Computed values

1. CsLiBrCl in P4/nmm: HSE06 calculated direct band gap 6.23 eV, bandgap calculated with spin–orbit coupling (SOC) 6.04 eV
2. AgCd3Cl8 in C2/m: HSE06 calculated direct band gap 1.12 eV, bandgap calculated with spin–orbit coupling (SOC) 1.02 eV
3. tetragonal Ag₃Ga₂InSe₆ in No. 82: HSE06 calculated direct band gap 1.26 eV
4. HfSnO4 in P2/c: HSE06 calculated direct band gap 5.25 eV